| formula | system | theory | remark | result |
|---|---|---|---|---|
| amorphous Si3N4 with 4.3 NH2 and 4.3 NH per nm² | dicarbonyl(cyclopentadienyl)(ethyl)ruthenium adsorbed, 1.16 nm² cell | transition-state theory on r²SCAN+rVV10 | not checked against measurements; one patch of a glass that a learned potential made; the slab has a lower form | Arrhenius activation energy of molecular desorption at 250 °C 0.70 eV; log10 A (s⁻¹), molecular desorption, 250 °C 17.7; log10[k_des,mol (s⁻¹)] at 150 °C 9.3; log10[k_des,mol (s⁻¹)] at 250 °C 10.9; log10[k_des,mol (s⁻¹)] at 350 °C 12.0; log10[k_des,mol (s⁻¹)] at 450 °C 12.7 |
| amorphous SiO2 film surface with an areal OH density of 4.1/nm² | butanoic acid adsorbed, surface cell area 1.45 nm² | transition-state theory on HSE06-D3(BJ)//r²SCAN+rVV10 | not checked against measurements; one patch of a glass that a learned potential made; the slab has a lower form | Arrhenius activation energy of molecular desorption at 250 °C 1.26 eV; log10[k_des,mol (s⁻¹)] at 150 °C 3.5; log10[k_des,mol (s⁻¹)] at 250 °C 6.4; log10[k_des,mol (s⁻¹)] at 350 °C 8.4; log10[k_des,mol (s⁻¹)] at 450 °C 9.8 |
| clean (0001) surface of ruthenium | 3-hexyne adsorbed, surface cell area 1.01 nm² | transition-state theory on rev-vdW-DF2//r²SCAN+rVV10 | this method missed its lab check on desorption | Arrhenius activation energy of molecular desorption at 250 °C 3.20 eV; log10[k_des,mol (s⁻¹)] at 150 °C -19.3; log10[k_des,mol (s⁻¹)] at 250 °C -12.0; log10[k_des,mol (s⁻¹)] at 350 °C -7.1; log10[k_des,mol (s⁻¹)] at 450 °C -3.5 |
| bare TiN(100) | WCl5 adsorbed on a full inhibitor layer of bis(dimethylamino)dimethylsilane (bound by SiMe2(NMe2)2 → SiC4H12N* + C2H6N*; 1.1 per nm²), less one molecule per cell,, 1.78 nm² cell | transition-state theory on optB88-vdW//r²SCAN+rVV10 | not checked against measurements; its electronic state is in doubt; with estimated vibrations | Arrhenius activation energy of molecular desorption at 400 °C 5.54 eV; log10[k_des,mol (s⁻¹)] at 250 °C -33.8; log10[k_des,mol (s⁻¹)] at 400 °C -21.9; log10[k_des,mol (s⁻¹)] at 550 °C -14.3 |
| clean (111) surface of copper | MoCl5 adsorbed on a full inhibitor layer of butylphosphonic acid (bound by BuPO3H2 → PC4H10O3* + ½ H2; 5.4 per nm²), surface cell area 1.48 nm² | transition-state theory on optB88-vdW//r²SCAN+rVV10 | not checked against measurements; the adsorbed precursor is ionized, so this holds only at about one per cell; with estimated vibrations | Arrhenius activation energy of molecular desorption at 400 °C 0.83 eV; log10[k_des,mol (s⁻¹)] at 250 °C 8.9; log10[k_des,mol (s⁻¹)] at 400 °C 10.7; log10[k_des,mol (s⁻¹)] at 550 °C 11.8 |
| clean (110) surface of tungsten | (cyclopentadienyl)tris(dimethylamido)hafnium adsorbed on a full inhibitor layer of diethyl sulfide (bound by Et2S → C2H5S* + C2H5*; 2.7 per nm²), less one molecule per cell,, surface cell area 1.48 nm² | transition-state theory on r²SCAN+rVV10 | not checked against measurements; the inhibitors move aside, over an unknown barrier; with estimated vibrations | Arrhenius activation energy of molecular desorption at 250 °C 1.17 eV; log10 A (s⁻¹), molecular desorption, 250 °C 24.0; log10[k_des,mol (s⁻¹)] at 150 °C 10.0; log10[k_des,mol (s⁻¹)] at 250 °C 12.7 |
| amorphous Al2O3 film surface with an areal OH density of 7.2/nm² | Mo(CO)6 adsorbed on a full inhibitor layer of (dimethylamino)trimethylsilane (bound by SiMe3(NMe2) + H* → SiC3H9* + C2H7N; 2.7 per nm²), less one molecule per cell,, surface cell area 1.11 nm² | transition-state theory on ωB97M-V//r²SCAN+rVV10 | not checked against measurements; one patch of a glass that a learned potential made; the slab has a lower form; with estimated vibrations | Arrhenius activation energy of molecular desorption at 250 °C 0.64 eV; log10[k_des,mol (s⁻¹)] at 150 °C 8.8; log10[k_des,mol (s⁻¹)] at 250 °C 10.3; log10[k_des,mol (s⁻¹)] at 350 °C 11.2 |
| amorphous HfO2 film surface with an areal OH density of 6.7/nm² | Hf(NO3)4 adsorbed, surface cell area 1.19 nm² | transition-state theory on ωB97M-V//r²SCAN+rVV10 | not checked against measurements; a lower, reacted state exists; one patch of a glass that a learned potential made | Arrhenius activation energy of molecular desorption at 250 °C 2.46 eV; log10[k_des,mol (s⁻¹)] at 150 °C -8.7; log10[k_des,mol (s⁻¹)] at 250 °C -3.1; log10[k_des,mol (s⁻¹)] at 350 °C 0.7; log10[k_des,mol (s⁻¹)] at 450 °C 3.5 |